First-principles data

Crystal, Symmetry, System, Method, Remark, Result
Rb2Nb6P3S6, P-62m, -, r²SCAN, -, mass per unit volume 4.89 g/cm^3; E_compound − E_competing phases 16 meV per atom; cohesive energy per atom 5.30 eV/atom; Fermi-level density of states 0.17 per eV per atom
Ga3 Mo2, "P4/mbm, no. 127", (210) facet, r²SCAN, perhaps lowered by a distortion, E_surf 1.05 J/m2
TlGe52Bi, R3m, -, r2SCANh, -, calculated VBM–CBM gap 0.50 eV
Cr1 Ge8 Na2 Te11, "P1, no. 1", (20-1) facet, r²SCAN, -, E_surf 0.21 J/m2